B5N2As3 in Imm2, orthorhombic / r²SCAN / D_calc: 4.979 g/cm3 / average nearest-neighbor distance ⟨d_NN⟩: 1.754 Å / lattice parameter a: 3.085 Å / b: 15.22 Å / c: 4.358 Å / average distance from the B site to the atoms in its nearest-neighbour shell: 1.689 Å
In2SbAs in P-4m2, tetragonal / r²SCAN / D_calc: 5.565 g/cm3 / average nearest-neighbor distance ⟨d_NN⟩: 2.715 Å / lattice parameter a: 4.483 Å / c: 6.331 Å / mean As-site bond distance (CN = 4): 2.684 Å
beta-gallium monosulfide, input structure in space group P63/mmc / r²SCAN+D3(BJ) / D_calc: 3.939 g/cm3 / average nearest-neighbor distance ⟨d_NN⟩: 2.326 Å / lattice parameter a: 3.577 Å / c: 15.49 Å / shortest Ga–X distance (X any atom): 2.326 Å [experiment: density = 3.86 g/cm³ (298 K), a = 3.586 Å (GaS type)]
HfTi2ZrO8 in Imm2, orthorhombic / HSE06 / D_calc: 5.973 g/cm3 / average nearest-neighbor distance ⟨d_NN⟩: 1.962 Å / lattice parameter a: 6.655 Å / b: 6.672 Å / c: 6.179 Å / mean Zr-site bond distance (CN = 6): 2.082 Å
ZrPt2Ga in P6_3/mmc, hexagonal / r²SCAN / D_calc: 13.29 g/cm3 / average nearest-neighbor distance ⟨d_NN⟩: 2.654 Å / lattice parameter a: 4.288 Å / c: 8.648 Å / mean Zr-site bond distance (CN = 8): 2.864 Å
RhAsTe in Pmn2_1, orthorhombic / r²SCAN / D_calc: 8.216 g/cm3 / average nearest-neighbor distance ⟨d_NN⟩: 2.527 Å / lattice parameter a: 3.908 Å / b: 5.081 Å / c: 6.218 Å / mean Rh-site bond distance (CN = 6): 2.567 Å [experiment: RhAsTe (pyrite-type derivative): density = 8.66 g/cm³ (298 K, X-ray density)]
PtAl4Sn in P4/mmm, tetragonal / r²SCAN / D_calc: 5.912 g/cm3 / average nearest-neighbor distance ⟨d_NN⟩: 2.590 Å / lattice parameter a: 4.242 Å / c: 6.582 Å / mean Sn-site bond distance (CN = 8): 2.844 Å
Pb2NiN2 in Fmmm, orthorhombic / r²SCAN / D_calc: 9.303 g/cm3 / average nearest-neighbor distance ⟨d_NN⟩: 1.984 Å / lattice parameter a: 5.571 Å / b: 5.572 Å / c: 11.53 Å / mean Pb-site bond distance (CN = 5): 2.695 Å
AlGa4N3O3 in Pmm2 / r²SCAN / D_calc: 4.953 g/cm3 / average nearest-neighbor distance ⟨d_NN⟩: 1.853 Å / lattice parameter a: 3.143 Å / b: 9.480 Å / c: 4.454 Å / Al–neighbour distance averaged over the 4 closest atoms: 1.900 Å
Rb2Li2SiO4 in C2/m, monoclinic / r²SCAN / D_calc: 4.368 g/cm3 / average nearest-neighbor distance ⟨d_NN⟩: 2.022 Å / lattice parameter a: 11.50 Å / b: 3.098 Å / c: 6.263 Å / lattice angle β of the conventional cell: 109.3 deg
K in Im-3m, -2% biaxial strain in the (001) plane / r²SCAN / D_calc: 0.857 g/cm3 / average nearest-neighbor distance ⟨d_NN⟩: 4.619 Å / d_min(K–first shell): 4.619 Å / longest K bond length in the first coordination shell: 4.619 Å / ε_⊥ (normal to the (001) plane): 3.176 % [experiment: unstrained K (bcc, Im-3m): density = 0.86 g/cm³]
Cs4TlI3Cl2 in P1, triclinic / r²SCAN / D_calc: 3.911 g/cm3 / average nearest-neighbor distance ⟨d_NN⟩: 3.391 Å / lattice parameter a: 7.594 Å / b: 8.891 Å / c: 8.929 Å / mean Cl NN distance: 3.132 Å